LaGa<sub>3</sub> (space group Pmmn) by PET-OMAD-S (machine-learned potential) => E<sub>f</sub> -0.54 eV/atom
TiCuAl<sub>2</sub> (space group P4/mmm) by OFR2 => E<sub>f</sub> -0.40 eV/atom
In<sub>4</sub>AlSb<sub>3</sub>As<sub>2</sub> (space group Imm2) by rev-vdW-DF2 (remark: doubtful: it includes the strain energy of another functional's geometry) => E<sub>f</sub> -0.12 eV/atom
BaGeN (space group R-3m) by r2SCAN => E<sub>f</sub> 0.26 eV/atom
ScTiB<sub>4</sub> (space group P6/mmm) by rev-vdW-DF2 => E<sub>f</sub> -0.99 eV/atom
HfSn<sub>2</sub>S<sub>4</sub>Se<sub>2</sub> (space group P-3m1) by BEEF-vdW => E<sub>f</sub> -0.79 eV/atom
A15 Ta<sub>3</sub>Pt by PET-MAD-S 1.6 (machine-learned potential) => E<sub>f</sub> -0.36 eV/atom
Li6NO5I (space group F-43m) by HSE06 (remark: doubtful: it includes the strain energy of another functional's geometry) => E<sub>f</sub> -1.41 eV/atom
Mg2Hg5STe6 (space group R3m) by LDA => E<sub>f</sub> -0.36 eV/atom
HfTa<sub>2</sub>W<sub>3</sub>C<sub>6</sub> (space group P4mm) by SCAN (remark: doubtful: it includes the strain energy of another functional's geometry) => E<sub>f</sub> -0.20 eV/atom
CuGa3Sb2Se2 (space group P-4m2) by vdW-DF3-opt1 => E<sub>f</sub> -0.24 eV/atom
wurtzite HgS (space group P63mc) by PET-MAD-S 1.6+D3(BJ) (machine-learned potential) => E<sub>f</sub> -0.27 eV/atom; vs experiment: HgS (phase not stated): formation enthalpy = -58.2 kJ/mol, or -0.302 eV/atom (298 K)